Relaxed structures from a DFT study of Ir(EtCp)(cod) adsorbed on Ir(211) precovered with 7.7 O per nm²

They can include metastable forms and reference structures, such as a clean host or a free molecule. Learned potentials proposed many of the starting structures, and made any amorphous part.

A slab (C15H21Ir121O14), relaxed in rev-vdW-DF2 with the first 60 atoms held:
171
Lattice="13.643 0 0 -2.7286 13.3674 0 0 0 30" pbc="T T F"
Ir 6.822 0 6
Ir -0.273 1.337 6
Ir 6.276 2.674 6
Ir -0.819 4.01 6
Ir 5.73 5.347 6
Ir -1.364 6.684 6
Ir 5.184 8.02 6
Ir -1.91 9.357 6
Ir 4.639 10.694 6
Ir -2.456 12.031 6
Ir 2.183 0.446 6.788
Ir 8.732 1.782 6.788
Ir 1.637 3.119 6.788
Ir 8.186 4.456 6.788
Ir 1.091 5.792 6.788
Ir 7.64 7.129 6.788
Ir 0.546 8.466 6.788
Ir 7.094 9.803 6.788
Ir 0 11.139 6.788
Ir 6.549 12.476 6.788
Ir 11.187 0.891 7.575
Ir 4.093 2.228 7.575
Ir 10.642 3.565 7.575
Ir 3.547 4.901 7.575
Ir 10.096 6.238 7.575
Ir 3.002 7.575 7.575
Ir 9.55 8.912 7.575
Ir 2.456 10.248 7.575
Ir 9.004 11.585 7.575
Ir 1.91 12.922 7.575
Ir 0 0 8.363
Ir 6.549 1.337 8.363
Ir -0.546 2.674 8.363
Ir 6.003 4.01 8.363
Ir -1.091 5.347 8.363
Ir 5.457 6.684 8.363
Ir -1.637 8.02 8.363
Ir 4.912 9.357 8.363
Ir -2.183 10.694 8.363
Ir 4.366 12.031 8.363
Ir 9.004 0.446 9.151
Ir 1.91 1.782 9.151
Ir 8.459 3.119 9.151
Ir 1.364 4.456 9.151
Ir 7.913 5.792 9.151
Ir 0.819 7.129 9.151
Ir 7.367 8.466 9.151
Ir 0.273 9.803 9.151
Ir 6.822 11.139 9.151
Ir -0.273 12.476 9.151
Ir 4.366 0.891 9.938
Ir 10.914 2.228 9.938
Ir 3.82 3.565 9.938
Ir 10.369 4.901 9.938
Ir 3.274 6.238 9.938
Ir 9.823 7.575 9.938
Ir 2.729 8.912 9.938
Ir 9.277 10.248 9.938
Ir 2.183 11.585 9.938
Ir 8.732 12.922 9.938
Ir 6.81 -0.001 10.736
Ir 13.351 1.333 10.73
Ir 6.26 2.665 10.681
Ir 12.82 4.024 10.711
Ir 5.708 5.337 10.735
Ir 12.265 6.677 10.69
Ir 5.178 8.027 10.732
Ir 11.724 9.352 10.727
Ir 4.617 10.688 10.694
Ir 11.187 12.019 10.715
Ir 0.534 8.467 11.437
Ir 2.17 0.426 11.462
Ir 8.705 1.77 11.544
Ir 1.623 3.108 11.452
Ir 8.15 4.435 11.496
Ir 1.087 5.806 11.473
Ir 7.621 7.125 11.491
Ir 7.083 9.811 11.496
Ir -0.024 11.134 11.494
Ir 6.519 12.467 11.53
Ir 9.583 8.898 12.249
Ir 11.194 0.89 12.27
Ir 4.056 2.213 12.289
Ir 10.657 3.549 12.267
Ir 3.548 4.896 12.288
Ir 10.092 6.246 12.254
Ir 3 7.575 12.284
Ir 2.441 10.258 12.275
Ir 9.031 11.613 12.263
Ir 1.889 12.923 12.296
Ir -0.003 0.025 13.136
Ir 6.501 1.272 13.133
Ir 5.919 4.007 13.098
Ir 12.525 5.269 13.132
Ir 5.43 6.673 13.114
Ir 11.999 8.044 13.116
Ir 4.828 9.302 13.118
Ir 4.285 12.106 13.123
Ir 13.091 2.687 13.157
Ir -2.133 10.661 13.285
Ir 1.371 4.455 13.744
Ir 1.86 1.761 13.785
Ir 0.316 9.807 13.781
Ir -0.332 12.473 13.849
Ir 9.015 0.385 13.918
Ir 8.474 3.131 13.926
Ir 7.87 5.802 13.9
Ir 0.873 7.106 13.877
Ir 7.338 8.436 13.88
Ir 6.919 11.124 13.966
O 6.579 2.731 14.544
Ir 10.3 4.941 14.482
Ir 9.821 7.564 14.505
Ir 9.275 10.184 14.496
O 5.01 10.793 14.478
O -0.996 6.73 14.564
Ir 8.88 12.884 14.649
Ir 4.247 0.883 14.691
Ir 11.027 2.381 14.734
Ir 3.722 3.508 14.678
Ir 3.249 6.164 14.661
Ir 2.724 8.891 14.65
Ir 2.124 11.656 14.663
O 6.442 6.884 14.886
O 9.113 1.812 15.326
O 0.745 8.557 15.349
O 8.51 4.598 15.425
O 7.434 9.77 15.42
O 6.966 12.561 15.427
Ir -0.272 1.378 15.514
C -1.833 10.693 15.51
H 1.157 3.722 15.742
H -1.187 9.844 15.764
C -1.244 12.057 15.751
O 3.427 7.588 15.937
O 2.861 10.372 15.897
O 3.698 4.898 16.039
H -0.734 5 15.982
O 4.052 2.221 16.086
C 10.451 10.615 16.14
O 2.031 12.977 16.069
C 10.034 12.038 16.337
C 0.403 3.288 16.437
H -0.344 12.043 16.39
C -2.364 12.892 16.377
H 9.656 7.759 16.468
H 11.496 8.004 16.63
C 11.154 2.676 16.876
C -0.56 4.363 16.86
H 1.963 1.937 17.008
H 11.242 0.591 17.088
C 10.515 8.207 17.084
C 11.924 1.441 17.203
C 0.921 2.217 17.198
H 10.091 2.58 17.152
H 9.319 12.167 17.16
H 11.011 4.789 17.256
C 10.252 9.686 17.336
C 11.723 3.961 17.427
H -2.08 13.115 17.416
H -0.018 5.004 17.583
H 9.226 9.82 17.716
H 10.444 7.613 18.009
H 10.934 10.03 18.141
H 11.779 3.842 18.527
C 12.629 1.321 18.557
C 0.389 1.946 18.59
H 12.706 0.25 18.801
H 1.087 1.296 19.135
H 0.383 2.906 19.136
H 11.977 1.752 19.337
